DFT results

C14H12CdN6O2S2 (P21/c); HSE; calculated minimum vertical gap between the valence and conduction bands 3.51 eV; calculated band gap with SOC 3.40 eV
rhombohedral SrTi4(AsO4)6 (#148); r²SCAN; calculated minimum vertical gap between the valence and conduction bands 3.59 eV
trigonal Cs3CaHg2Cl9 (#164); HSE; calculated minimum vertical gap between the valence and conduction bands 2.50 eV; calculated band gap with SOC 2.41 eV; calculated direct band gap with SOC 2.44 eV
Sr5Bi3O (I4/mcm); HSE; calculated minimum vertical gap between the valence and conduction bands 0.13 eV
Fe5(PO4)2(P2O7)2 (P21); HSE; calculated minimum vertical gap between the valence and conduction bands 1.04 eV
tetragonal ZnPdF4 (#82); HSE; calculated minimum vertical gap between the valence and conduction bands 3.05 eV; calculated band gap with SOC 2.58 eV
tetragonal Cs5BrCl4 (#87); HSE; calculated minimum vertical gap between the valence and conduction bands 5.77 eV; calculated band gap with SOC 5.69 eV
SrMnCl5 (C2/c); HSE; calculated minimum vertical gap between the valence and conduction bands 2.38 eV
monoclinic Ge2SeS3 (#8); HSE; calculated minimum vertical gap between the valence and conduction bands 2.77 eV; calculated band gap with SOC 2.66 eV
C18H20N6O6 (P-1); HSE; calculated minimum vertical gap between the valence and conduction bands 4.11 eV; calculated band gap with SOC 4.02 eV
orthorhombic CsGaH2 (#62); HSE; calculated minimum vertical gap between the valence and conduction bands 1.95 eV; calculated band gap with SOC 1.95 eV
monoclinic K4RuO5 (#5); r²SCAN; calculated minimum vertical gap between the valence and conduction bands 1.36 eV
PtS2 (R-3m); HSE; calculated minimum vertical gap between the valence and conduction bands 2.30 eV; calculated band gap with SOC 2.11 eV; calculated direct band gap with SOC 2.31 eV [experiment: PtS2 (P-3m1): band gap = 0.95 eV (layer-type structure)]
monoclinic Sr3CaCu2O6 (#8); HSE; calculated minimum vertical gap between the valence and conduction bands 3.33 eV
monoclinic stannous sulfate (#14); HSE; calculated minimum vertical gap between the valence and conduction bands 5.50 eV; calculated band gap with SOC 5.46 eV; calculated direct band gap with SOC 5.46 eV
Li4HgSb2 (R-3m); r2SCAN+rVV10; calculated minimum vertical gap between the valence and conduction bands 1.22 eV; calculated band gap with SOC 0.45 eV
C10H9AuBrNS (P-1); HSE; calculated minimum vertical gap between the valence and conduction bands 3.92 eV; calculated band gap with SOC 3.84 eV; calculated direct band gap with SOC 3.85 eV
monoclinic CaSnSiS4 (#11); HSE; calculated minimum vertical gap between the valence and conduction bands 2.72 eV; calculated band gap with SOC 2.54 eV; calculated direct band gap with SOC 2.69 eV
C7H10N2 (P21/c); r2SCAN+rVV10; calculated minimum vertical gap between the valence and conduction bands 3.63 eV
orthorhombic magnesium tetraboride (#62); HSE; calculated minimum vertical gap between the valence and conduction bands 1.10 eV; calculated band gap with SOC 0.66 eV
KLiFeCl5 (C2/c); r2SCAN+U+rVV10; calculated minimum vertical gap between the valence and conduction bands 2.06 eV
tetragonal Sr2Cu3O4Cl2 (#139); HSE; calculated minimum vertical gap between the valence and conduction bands 3.59 eV
K2FeP2O6 (C2/m); r2SCAN+U; calculated minimum vertical gap between the valence and conduction bands 3.36 eV
HgPSeS2 (P-1); HSE; calculated minimum vertical gap between the valence and conduction bands 2.68 eV; calculated band gap with SOC 2.32 eV; calculated direct band gap with SOC 2.68 eV